{"formula": "bare Mo(110)", "case": "C atom (in C4O4W; bonded to O and W) of the adsorbed product of the step W(CO)5* → W(CO)4* + CO* (earlier: W(CO)6 dissociates at its bond to CO), coverage 0.89 per nm²", "xc": "PBEsol ΔSCF on r2SCAN+rVV10 geometries", "remark": "its lab check passed, but had no case like this; the product may have lower forms", "EB(C 1s) (EF = 0, calibrated to one experimental line) [eV]": 285.62}
{"formula": "Si(100)-(2×1), with one OH and one H on each dimer, and every OH on the same side of the row", "case": "C atom (in C12H33HfN4; bonded to 3 H and C; C-C 1.51 Å) of reacted Hf(NEtMe)4 (turned into C12H33HfN4 (with H from the slab, on O)), coverage 0.42 per nm²", "xc": "PBEsol ΔSCF on r2SCAN+rVV10 geometries", "remark": "its lab check passed, but had no case like this; other products may be lower", "C 1s BE (vs. E_vac of the adsorbate-free surface, one-point calibration to experiment) [eV]": 289.66}
{"formula": "dehydrated amorphous SiO2 with strained, exposed Si sites and 1.4 free OH/nm²", "case": "C atom (bonded to H, 2 C and Hf; one of 5 alike) of intact adsorbed HfCp(NMe2)3, θ = 0.69 nm⁻²", "xc": "PBEsol ΔSCF on r2SCAN+rVV10 geometries", "remark": "its lab check passed, but had no case like this; one small patch, and a learned potential made the glass; the surface is metastable, as it has a lower form; partly dissociated, with a bond stretched by over 18%", "C 1s BE (vs. E_vac of the adsorbate-free surface, one-point calibration to experiment) [eV]": 291.00}
{"formula": "hydroxylated monoclinic HfO2(-111) surface (2.3 terminal OH/nm², 2.3 bridging OH/nm²)", "case": "C atom (bonded to 3 F and C) of intact adsorbed CF3COOH, θ = 0.76 nm⁻²", "xc": "PBEsol ΔSCF on r2SCAN+rVV10 geometries", "remark": "its lab check passed, but had no case like this; at best metastable, as a reacted form is lower; a bond of the surface opens", "C 1s BE (vs. E_vac of the adsorbate-free surface, one-point calibration to experiment) [eV]": 296.66}
{"formula": "hydroxylated α-Al2O3(0001), with 15.3 bridging OH per nm²", "case": "C atom (in C8H11O2Si; bonded to 3 H and O; one of 2 alike) of the adsorbed product of the step O-H* + SiPh(OMe)3 → O-SiPh(OMe)2* + MeOH, coverage 0.73 per nm²", "xc": "HSE06 ΔSCF on r2SCAN+rVV10 geometries", "remark": "its lab check passed, but had no case like this; the product may have lower forms", "C 1s BE (vs. E_vac of the adsorbate-free surface, one-point calibration to experiment) [eV]": 291.23}
{"formula": "Ru(0001) with a quarter monolayer of atomic oxygen adsorbed at hcp hollows in a (2×2) arrangement", "case": "C atom (bonded to 3 H and C; 5.5 Å above the adsorbate-free surface's top heavy atom; one of 3 alike) of intact adsorbed Si(OEt)4, θ = 0.99 nm⁻²", "xc": "PBEsol ΔSCF on r2SCAN+rVV10 geometries", "remark": "its lab check passed, but had no case like this; the hole is probably overscreened in this small cell; a charge-transfer final state, so the main line may lie higher", "EB(C 1s) (EF = 0, calibrated to one experimental line) [eV]": 286.23}
{"formula": "TiN(111) with a complete O monolayer at the would-be N positions and 1/3 ML of H bound to O", "case": "C atom (in C6H20N3Sn, which has no bond to the surface; bonded to 3 H and N; one of 6 alike) of reacted Sn(NMe2)4 (split into C6H20N3Sn (with H2 from the slab, with no bond to the surface) and C2H7N (with H from the slab, with no bond to the surface)), θ = 1.08 nm⁻²", "xc": "PBEsol ΔSCF on r2SCAN+rVV10 geometries", "remark": "its lab check passed, but had no case like this; an idealized termination; other products may be lower; the hole is probably overscreened in this small cell", "EB(C 1s) (EF = 0, calibrated to one experimental line) [eV]": 286.40}
{"formula": "Ir(111), with a quarter layer of O in fcc hollows (2×2)", "case": "C atom (bonded to 3 H and C) of intact adsorbed Pt(MeCp)Me3, coverage 0.98 per nm²", "xc": "PBEsol ΔSCF on r2SCAN+rVV10 geometries", "remark": "its lab check passed, but had no case like this", "EB(C 1s) (EF = 0, calibrated to one experimental line) [eV]": 285.05}
{"formula": "NiSi(010) (clean surface, Pnma indexing, b = shortest axis)", "case": "C atom (in C5H5Mg; bonded to H, 2 C and Mg; one of 5 alike) of reacted MgCp2 (split into C5H5Mg (on Ni) and C5H5 (on Ni and Si)), θ = 0.89 nm⁻²", "xc": "r2SCAN ΔSCF on r2SCAN+rVV10 geometries", "remark": "its lab check passed, but had no case like this; the thin slab distorts; the surface is metastable, as it has a lower form; other products may be lower; a charge-transfer final state, so the main line may lie higher", "EB(C 1s) (EF = 0, calibrated to one experimental line) [eV]": 284.45}
{"formula": "NH2/NH-terminated β-Si3N4(0001) with 6.0 NH2 nm⁻² and 6.0 NH nm⁻²", "case": "C atom (bonded to H and 2 C) of intact adsorbed hexafluoroacetylacetone (enol), θ = 0.67 nm⁻²", "xc": "HSE06 ΔSCF on r2SCAN+rVV10 geometries", "remark": "its lab check passed, but had no case like this; at best metastable, as a reacted form is lower", "C 1s BE (vs. E_vac of the adsorbate-free surface, one-point calibration to experiment) [eV]": 287.74}
{"formula": "OH-terminated amorphous InGaZnO4 (6.9 OH nm⁻²)", "case": "C atom (bonded to H and 2 C, and to Ga of the surface) of intact adsorbed InCp, θ = 0.86 nm⁻²", "xc": "r2SCAN ΔSCF on r2SCAN+rVV10 geometries", "remark": "its lab check passed, but had no case like this; one small patch, and a learned potential made the glass; the surface is metastable, as it has a lower form; partly dissociated, with a bond stretched by over 18%", "C 1s BE (vs. E_vac of the adsorbate-free surface, one-point calibration to experiment) [eV]": 288.61}
{"formula": "clean Rh(111)", "case": "C atom (bonded to 3 H and C) of intact adsorbed acetic acid, θ = 1.01 nm⁻²", "xc": "r2SCAN ΔSCF on r2SCAN+rVV10 geometries", "remark": "the hole is probably overscreened in this small cell; a charge-transfer final state, so the main line may lie higher", "EB(C 1s) (EF = 0, calibrated to one experimental line) [eV]": 285.93}